| crystal | space group | case | measured | method | remark | result |
|---|---|---|---|---|---|---|
| SrPbTi2O6 | P4mm | - | Pb0.5Sr0.5TiO3 (alloy): optical gap = 3.55 eV (film) | HSE06 | - | theoretical band gap 2.90 eV |
| Sb2Se2Te | - | two-dimensional structure, +4.5% equibiaxial in-plane strain | - | PET-OMAD-S (machine-learned potential) | - | strain energy 21.86 meV per atom; mean in-plane stress (σxx + σyy)/2 (negative in compression) 2.501 N/m |
| Cs2Au2Br3Cl3 | Fmm2 | - | - | PBE0@PBE | - | theoretical band gap 1.95 eV |
| Ru2P | Pnma | -0.5% biaxial strain in the (001) plane | - | r²SCAN | - | theoretical band gap 0.00 eV |
| Ti3Nb3Al2C4 | P-3m1 | -1.5% isotropic strain within the (10-10) plane | - | PBE | - | theoretical band gap 0.00 eV |
| Cd2ZnCl6 | C2/m | +1.6% isotropic strain within the (010) plane | - | LDA | doubtful | hole conductivity effective mass (directional harmonic mean) 1.838 m0 |
| AlB3N3P | Pmm2 | under 1.5 GPa pressure | - | LDA | doubtful | hole conductivity effective mass (directional harmonic mean) 0.465 m0 |
| V5CN4 | R-3m | under 3 GPa pressure | - | PBEsol | - | average DOS within approximately ±0.2 eV of the Fermi level 0.718 states/eV per atom |
| B4P3N | P-43m | - | - | SevenNet-l3i5 (machine-learned potential) | - | Voigt–Reuss–Hill shear modulus 125.0 GPa; polycrystalline Young's modulus (Hill) 296.7 GPa; elastic constant C11 271.3 GPa; elastic constant C12 101.3 GPa; elastic constant C44 161.8 GPa; Hill-averaged Poisson ratio 0.187 |
| Mg4GeSiO8 | I-4 | - | - | PBEsol | - | formation energy per atom -2.58 eV/atom |
| lonsdaleite (carbon) | P6_3/mmc | - | C (diamond, Fd-3m): shear modulus = 535.7 GPa (298 K, isotropic average), Young's modulus = 1200 GPa (298 K) | PBEsol | - | Voigt–Reuss–Hill shear modulus 532.7 GPa; polycrystalline Young's modulus (Hill) 1147 GPa; elastic constant C11 1217 GPa; elastic constant C12 108.0 GPa; elastic constant C13 18.99 GPa |
| Ruddlesden-Popper Sr2HfO4 | - | - | - | PBEsol | - | volume 15.0 Å^3/atom |